With HSE06 + one-dimensional multiphonon theory, we obtain for a complex of gold at a substitutional site and oxygen in an interstitial position (Au$_{\mathrm{Si}}$–O$_{\mathrm{i}}$) in Si-I (total magnetization (μB): 1 for q = 0, 0 for q = -1) (remark: other routes probably dominate; such values missed their lab check badly, and real capture can be far faster) a direct multiphonon electron capture cross-section at 300 K, charge state 0 of 6.4e-19 cm², a direct multiphonon electron capture cross-section at 150 K, charge state 0 of 3.4e-20 cm², a direct multiphonon electron capture cross-section at 450 K, charge state 0 of 3e-18 cm², a direct multiphonon electron capture coefficient at 300 K for the defect in charge state 0 of 1.3e-11 cm³/s and an E$_{a}$ of the electron capture cross section around 300 K, defect initially in charge state 0 of 0.11 eV.